BaGa12Ge4 (#204)
functional: r²SCAN
imaginary dielectric function ε_2 (interband only) at 3 eV: 18
imaginary dielectric function ε_2 (interband only) at 5 eV: 4.8

ScNi3Si2 (P6/mmm)
functional: r²SCAN
imaginary dielectric function ε_2 (interband only) at 0.5 eV: 26
imaginary dielectric function ε_2 (interband only) at 0.75 eV: 30
imaginary dielectric function ε_2 (interband only) at 1 eV: 30
imaginary dielectric function ε_2 (interband only) at 1.25 eV: 20
imaginary dielectric function ε_2 (interband only) at 1.5 eV: 17
imaginary dielectric function ε_2 (interband only) at 2 eV: 13

La2NiRh (#225)
functional: r²SCAN
imaginary dielectric function ε_2 (interband only) at 0.5 eV: 3.8
imaginary dielectric function ε_2 (interband only) at 0.75 eV: 24
imaginary dielectric function ε_2 (interband only) at 1 eV: 29
imaginary dielectric function ε_2 (interband only) at 1.25 eV: 26
imaginary dielectric function ε_2 (interband only) at 1.5 eV: 23
imaginary dielectric function ε_2 (interband only) at 2 eV: 22

La3Rh4As4 (#71)
functional: r²SCAN
imaginary dielectric function ε_2 (interband only) at 3 eV: 15
imaginary dielectric function ε_2 (interband only) at 5 eV: 9.3

HfZr2Ga9 (#123)
functional: r²SCAN
imaginary dielectric function ε_2 (interband only) at 3 eV: 16
imaginary dielectric function ε_2 (interband only) at 5 eV: 12

PtCu4Au (#47)
functional: r²SCAN
imaginary dielectric function ε_2 (interband only) at 0.5 eV: 88
imaginary dielectric function ε_2 (interband only) at 0.75 eV: 59
imaginary dielectric function ε_2 (interband only) at 1 eV: 30
imaginary dielectric function ε_2 (interband only) at 1.25 eV: 21
imaginary dielectric function ε_2 (interband only) at 1.5 eV: 18
imaginary dielectric function ε_2 (interband only) at 2 eV: 16

SrAu2 (#74)
functional: r²SCAN
imaginary dielectric function ε_2 (interband only) at 3 eV: 7.6
imaginary dielectric function ε_2 (interband only) at 5 eV: 5.1

Zr2InN (R-3m)
functional: r²SCAN
imaginary dielectric function ε_2 (interband only) at 0.5 eV: 26
imaginary dielectric function ε_2 (interband only) at 0.75 eV: 29
imaginary dielectric function ε_2 (interband only) at 1 eV: 32
imaginary dielectric function ε_2 (interband only) at 1.25 eV: 27
imaginary dielectric function ε_2 (interband only) at 1.5 eV: 28
imaginary dielectric function ε_2 (interband only) at 2 eV: 25